DFT results

Task: estimate the r2SCAN result for Na4Cd2S2TeSe (Cm).
Answer: mean interatomic distance between tellurium and its 7 nearest neighbouring atoms 3.095 angstrom and mean interatomic distance between selenium and its 7 nearest neighbouring atoms 3.020 angstrom

Task: estimate the r2SCAN result for La2OTeS (Ima2).
Answer: mean interatomic distance between tellurium and its 7 nearest neighbouring atoms 3.270 angstrom